Calculated properties

* amorphous In-Ga-Zn oxide (In:Ga:Zn = 1:3:6), O atom (bonded to 1 In, 1 Ga and 1 Zn at 1.82 to 2.03 Å), defect-free, quenched sample 4: HSE06 on r2SCAN geometries (remark: such values missed their lab check; a learned potential made the glass) ¹⁷O C_Q 6.44 MHz
* (3-dimethylaminopropyl)dimethylindium adsorbed on amorphous InGaZnO4 with 6.9 OH per nm², coverage 0.86 per nm², intact: HSE06-D3//r2SCAN+rVV10 (remark: not checked against measurements; partly dissociated, with a bond stretched by over 18%; one small patch, and a learned potential made the glass; the surface is metastable, as it has a lower form; a bond of the surface opens) adsorption energy E_ads (negative = exothermic) -1.37 eV
* pseudomorphic W film on Os(0001): r2SCAN+rVV10 minimum principal in-plane strain of the film relative to its bulk bcc (110) plane (tension positive) -13.6 %, higher principal in-plane strain of the film from lattice mismatch, relative to its own bcc (110) (tensile > 0) 5.8 %, biaxial misfit strain relative to fcc (111) at equal atomic volume (tensile positive) -3.1 %
* interstitial F in amorphous In-Ga-Zn-O with an In:Ga:Zn atomic ratio of 1:3:2, at a site where it rests at charge -1 as a fluoride ion, with F bonded to Ga at 1.91 Å, Zn at 2.16 Å, Fermi level at the conduction band minimum, against ½F2: HSE (remark: a learned potential made the glass; not checked against measurements; one site in one model) ΔEf (charge -1) -3.57 eV
* Cu (111), bare, reaction MoO2Cl2 → MoO2Cl* + Cl* at a full inhibitor layer of 3-hexyne (bound by hexyne → C6H9* + ½ H2; 2.7 per nm²), less one molecule per cell,, 1.48 nm² cell, gas at 10 Pa: transition-state theory on optB88-vdW//r2SCAN+rVV10 (remark: not checked against measurements; from a constrained structure, not a true saddle; the inhibitors move aside, over an unknown barrier; with estimated vibrations) log10(k_rev/s⁻¹) at 400 °C 11.1, log10 of the forward rate per site in s⁻¹ at 400 °C, ignoring the reverse reaction 4.2
* SiCl_ads → Cl_ads + Si_ads on the (0001) surface of ruthenium: r2SCAN+rVV10//rev-vdW-DF2 (remark: the same calculation in rev-vdW-DF2 missed its lab check) activation energy from the adsorbed reactant 0.49 eV
* monoclinic HfO2, V_O-Ti_Hf associate, charge +2, on the O site with 3 Hf at 2.04 to 2.14 Å, atom: Ti with 6 O at 1.90 to 2.24 Å, part of the defect: HSE06 ΔSCF on r2SCAN geometries (remark: such values missed their lab check, which had only other elements) ΔEB(Ti 2p) relative to Ti_Hf (q = 0) 0.41 eV
* bare W(110), reaction Hf(NEtMe)4 → C12H31HfN4* + H* (by C-H scission; Hf(NEtMe)4 = tetrakis(ethylmethylamido)hafnium) at a full inhibitor layer of butanethiol (bound by BuSH → C4H9* + S* + ½ H2; 2.7 per nm²), less one molecule per cell,, 1.48 nm² cell: optB88-vdW//r2SCAN+rVV10 (remark: not checked against measurements) apparent activation energy relative to the separated reactants -0.89 eV, reaction barrier from the adsorbed state 0.51 eV, shift of the transition-state energy by the inhibitor, inhibited less uninhibited surface, each at its best site 1.83 eV
* Sc(MeCp)3 adsorbed on hydroxylated α-Al2O3(0001), with 15.3 bridging OH per nm², coverage 0.73 per nm², intact: HSE06-D3//r2SCAN+rVV10 (remark: not checked against measurements; partly dissociated, with a bond stretched by over 18%) adsorption energy E_ads (negative = exothermic) -1.13 eV
* aqueous cleavage of the Si-H bond of Si(OSiH3)3-H (a cluster model of silicon's native oxide) by water (helped by HF), 3 further explicit waters, etchant at 1 mol/L, associative path: ωB97M-V/SMD//B3LYP-D4 (remark: this method missed its lab check) gas-phase electronic contribution to the activation free energy at 25 °C 85.5 kJ/mol, ΔΔG‡_solv (continuum model, 25 °C) -36.5 kJ/mol, ZPE correction to the activation free energy at 25 °C 2.6 kJ/mol, thermal enthalpy contribution to the Gibbs free energy of activation at 25 °C -4.1 kJ/mol, entropic component of the activation free energy (−TΔS, 25 °C) 67.2 kJ/mol
* gas-phase dissociation GeF4(py) → GeF4 + pyridine, py: pyridine: r2SCAN-D4//ωB97X-D3(BJ) (remark: not checked against measurements) dissociation energy at 0 K 0.88 eV
* an isolated pair of neutral Sn and Te atoms, lowest electronic state found, head-on collision, by centre-of-mass energy: scalar-relativistic LDA (remark: not checked against measurements) minimum interatomic separation R_min in a collision at 1 eV 1.924 angstrom, minimum interatomic separation R_min in a collision at 3 eV 1.866 angstrom, minimum interatomic separation R_min in a collision at 10 eV 1.725 angstrom, minimum interatomic separation R_min in a collision at 30 eV 1.518 angstrom, minimum interatomic separation R_min in a collision at 100 eV 1.242 angstrom, minimum interatomic separation R_min in a collision at 300 eV 0.997 angstrom